First-principles data

Within DFT-HSE06, monoclinic Nb8NiRu3 (C2/m) (remark: doubtful: the cell and its end members may not have kept one structure) is found to have an energy of mixing from Nb2Ru and Nb2Ni in the I4/mmm structure of 53.77 meV/atom.